vdW-DF predicts that PtNi3Ge2 (space group P-6m2, #187) (remark: doubtful: it includes the strain energy of another functional's geometry) has a formation energy of 0.0 eV/atom.